Calculated properties

Formula; Method; Nearest-neighbour distance to Cu at the saddle point for the most facile hop [angstrom]; Vertical distance above the clean surface's outermost atom at the saddle of the minimum-barrier hop [angstrom]; Bader charge in the transition state (TS) of the easiest hop [e]; Adatom local spin magnetic moment, magnitude, by Hirshfeld analysis at the saddle of the minimum-barrier hop [Bohr magnetons]
a single Ru adatom on Cu(100) under 3% of biaxial compression; r²SCAN+rVV10; 2.36; 1.86; 0.08; 2.63